First-principles data

According to GGA-PBEsol, Li3Cd in Fm-3m (-0.75% uniaxial strain along [111]) has an average volume per atom of 17.6 Å³/atom.
At the GGA-PBE level, orthorhombic TaWMo$_{2}$Si$_{8}$ in Cmm2, #35 shows an average volume per atom of 13.9 Å³/atom.
Experiment gives Au2Na (Fd-3m) a = 7.81 Å (Cu2Mg type (C15)). According to GGA-PBE, cubic Au$_{2}$Na in Fd$\bar{3}$m, #227 has an a-axis lattice constant of 7.936 angstrom, a ρ$_{calc}$ of 11.08 g/cm³, an avg. NN distance r$_{NN}$ of 2.967 angstrom, a min. Na–1NN distance of 3.290 angstrom and a largest Na–ligand distance in the first coordination shell of 3.436 angstrom.
At the GGA-PBEsol level, a freestanding sheet of TaSnS$_{4}$ (uniaxial ΔL/L$_{0}$ = +0.75% along the in-plane direction orthogonal to a shortest lattice vector) shows an a-axis lattice constant of 3.494 angstrom, a b lattice parameter of 6.474 angstrom, an avg. NN distance r$_{NN}$ of 2.481 angstrom, a vertical distance between the top and bottom atoms of 2.868 angstrom, a min. S–1NN distance of 2.452 angstrom and a largest S–ligand distance in the first coordination shell of 2.641 angstrom.
At the MACE-MPA-0 (machine-learned potential) level, cubic Ta$_{4}$FeTe$_{4}$Se$_{4}$ in F$\bar{4}$3m, #216 (remark: not the ground state; without LO-TO splitting) shows an ω$_{max}$(Γ) of 225 cm⁻¹.
According to DFT-LDA, tetragonal Fe$_{2}$PtNi$_{9}$ in P4/mmm, #123 (uniaxially strained by -2% along [100]) has a DOS within ~0.4 eV of E$_{F}$ of 1.137 states/eV per atom, a degree of spin polarisation around E$_{F}$ of -50.45 % and a highest spin moment of any atom of 2.768 μB.
When ZrCl4 (P2/c) is measured, the formation enthalpy is -981 kJ/mol (298 K). At the r²SCAN+D3(BJ) level, ZrCl4 in P2/c shows an enthalpy of formation of -2.14 eV/atom.
At the MACE-MPA-0 (machine-learned potential) level, trigonal In$_{3}$As$_{2}$Sb in P3m1, #156 shows a K$_{0}$ of 46 GPa.